Formula & System & Theory & Remark & Zinc 2p3/2 ionisation energy referred to the adsorbate-free surface's vacuum level after calibration against a single measured line [eV] \\
\hline
bare amorphous InGaZnO₄ substrate & surface Zn atom (bonded to 3 O, and to O of the adsorbate; 1.6 Å below the adsorbate-free surface's top heavy atom) beside reacted hexafluoroacetylacetone (enol) (split into C5HF6O2 (on In and Zn) and H (on O)), coverage 0.86 per nm² & r2SCAN ΔSCF on r2SCAN+rVV10 geometries & its lab check passed, but had no case like this; one small patch, and a learned potential made the glass; its calibration, in a metal, may not carry over; other products may be lower & 1027.53 \\